Calculated properties

[TASK] F2 Ni1 S6 (space group C2/m, No. 12), 2D sheet, 1-layer (remark: not the ground state): net magnetization = 0.22 μB per atom